Calculated properties

Q: What does r2SCAN meta-GGA give for an In atom (bonded to 4 O and 1 H; to 5 O without the defect; 1.89 Å from the defect) at an O vacancy holding one H (charge +1; as H on metal; the missing O was bonded to 2 In, 1 Ga and 1 Zn; nearest metals In at 2.0 Å, Zn at 2.1 Å, Ga at 2.2 Å, In at 2.8 Å and Zn at 3.2 Å) in InGaZnO4 in the amorphous phase (remark: such values missed their lab check, which had only other elements; a learned potential made the glass)?
A: The ¹¹⁵In NQCC (C_Q) is -123 MHz and the ηQ is 0.33.